Computed values

Hf$_{3}$TiAu$_{4}$ [Fmm2] | r2SCAN meta-GGA | theoretical bandgap energy: 0.00 eV
K$_{2}$N$_{2}$Cl [C2/m], (010) surface, t$_{film}$ = 6.3 Å | HSE06 hybrid DFT | theoretical bandgap energy: 0.00 eV
ScZr$_{3}$N$_{4}$ [Pm$\bar{3}$m] | GGA-PBEsol | theoretical bandgap energy: 0.00 eV
Hf$_{3}$S$_{4}$Se$_{2}$ [P31m], atomically thin sheet, 2-layer | HSE06+D3 | theoretical bandgap energy: 1.69 eV